{"formula": "GdGa3O6", "sg": "R3, #146", "case": "+1.2% [0001] uniaxial strain", "xc": "PET-OMat-S (machine-learned potential)", "atomic volume [A^3/atom]": 11.3}